Calculated properties

* L12 FeNi<sub>3</sub> (#221), In replacing Ni, 4.17% In: r²SCAN electronic density of states near the Fermi level (within about 0.4 eV) 0.671 states/eV per atom, spin polarization around the Fermi energy -59.30 %, total magnetization of the cell 39.87 μ_B, largest atomic spin magnetic moment 3.145 μ_B
* TaIrCoAl (P4mm), Ti substituting for Ta, 1 in 8: TM electronic density of states near the Fermi level (within about 0.4 eV) 0.644 states/eV per atom